formula & symmetry & system & theory & remark & result \\
\hline
HfN & Fm-3m & in shear on (111) along [11-2], other stresses relaxed & RPBE & - & Cauchy shear stress at 1.4% shear strain 2.43 GPa; Cauchy shear stress at 3.5% shear strain 6.00 GPa; Cauchy shear stress at 7% shear strain 11.5 GPa; Cauchy shear stress at 10.5% shear strain 16.8 GPa; Cauchy shear stress at 14% shear strain 21.8 GPa; Cauchy shear stress at 17.5% shear strain 25.9 GPa \\
aluminum phosphide (AlP) & F$\bar{4}$3m, No. 216 & pure shear stress on the (111) plane in the [$\bar{1}$$\bar{1}$2] direction & r2SCAN & - & Cauchy shear stress at 1.4% shear strain 0.60 GPa; Cauchy shear stress at 3.5% shear strain 1.55 GPa; Cauchy shear stress at 7% shear strain 3.26 GPa; Cauchy shear stress at 10.5% shear strain 5.09 GPa; Cauchy shear stress at 14% shear strain 7.02 GPa; Cauchy shear stress at 17.5% shear strain 8.99 GPa \\
indium phosphide (InP) & F$\bar{4}$3m, No. 216 & ordered alloy formed by replacing 1 out of every 8 In atoms with Si, charge-neutral In$_{7}$SiP$_{8}$ cell with F$\bar{4}$3m symmetry, sheared on the (111) plane in the [11$\bar{2}$] direction, remaining stresses relaxed to zero & r2SCAN & - & Cauchy shear stress at 38.5% shear strain 3.62 GPa; Cauchy shear stress at 39.4% shear strain 3.61 GPa \\
tin disulfide (SnS$_{2}$) & P$\bar{3}$m1, No. 164 & 1T, shear along [$\bar{1}$100] on (0001), with the other stress components fully relaxed & rev-vdW-DF2 & the indices depend on the axes' setting, which may be turned 180° about c from the usual one & Cauchy shear stress at 1.4% shear strain 0.15 GPa; Cauchy shear stress at 3.5% shear strain 0.40 GPa; Cauchy shear stress at 7% shear strain 0.77 GPa; Cauchy shear stress at 8.8% shear strain 0.89 GPa; Cauchy shear stress at 10.5% shear strain 0.98 GPa; Cauchy shear stress at 12.2% shear strain 1.00 GPa \\
titanium dioxide (TiO$_{2}$) & P4$_{2}$/mnm, No. 136 & rutile-type, [001] shear of (010) planes, otherwise stress-free & RPBE & past the first instability in r2SCAN & Cauchy shear stress at 3.5% shear strain 3.86 GPa; Cauchy shear stress at 7% shear strain 7.61 GPa; Cauchy shear stress at 10.5% shear strain 11.2 GPa; Cauchy shear stress at 14% shear strain 14.6 GPa; Cauchy shear stress at 17.5% shear strain 17.6 GPa; Cauchy shear stress at 21% shear strain 20.2 GPa \\
Al3 Pd2 & P$\bar{3}$m1, No. 164 & D5_13, shear on the (0001) plane in the [$\bar{1}$2$\bar{1}$0] direction, remaining stresses relaxed to zero & PBEsol & the indices depend on the axes' setting, which may be turned 180° about c from the usual one & Cauchy shear stress at 1.4% shear strain 0.97 GPa; Cauchy shear stress at 3.5% shear strain 2.39 GPa; Cauchy shear stress at 7% shear strain 4.66 GPa; Cauchy shear stress at 10.5% shear strain 6.83 GPa; Cauchy shear stress at 14% shear strain 8.52 GPa; Cauchy shear stress at 17.5% shear strain 9.45 GPa \\
potassium tantalate (KTaO$_{3}$) & Pm$\bar{3}$m, No. 221 & cubic perovskite, (001)[110] shear, remaining stress components relaxed & RPBE & past the first instability in r2SCAN & Cauchy shear stress at 28% shear strain 27.8 GPa; Cauchy shear stress at 31.5% shear strain 30.7 GPa; Cauchy shear stress at 35% shear strain 32.8 GPa; Cauchy shear stress at 38.5% shear strain 33.9 GPa; Cauchy shear stress at 42% shear strain 33.7 GPa; Cauchy shear stress at 45.5% shear strain 32.4 GPa \\